DFT results

(11-20) BeHgZn2S4 surface in #160, slab thickness = 5.6 Å by PBEsol => EA 3.98 eV
kesterite CZGS, substitutional manganese impurity at the copper site (Mn(Cu)) (site 1 of 2), 1 of 8 replaced by SCAN+rVV10 (remark: doubtful: the moment doesn't fit the electron count, so bands are partly filled on this k-mesh) => net μ_spin per cell 4.371 μB, largest atomic spin magnetic moment 4.194 μB